formula	space group	system	theory	remark	density of states within about 0.2 eV of the Fermi level [states/eV per atom]
Mo2CoNiSi2	R3m	-	DFT-HSE06	-	0.572
Hf3Ru2Ir	P4/mmm	-	DFT-PBEsol	-	0.502
Au2GeSb	Pmmn	(001)-oriented surface, 14.8 Å slab	DFT-PBEsol	doubtful	0.398
Ca4Sn2N	-	film, in (001) orientation,, approximately 7 Å thick, indexed in the unit cell of the ordered structure	DFT-HSE06	-	0.489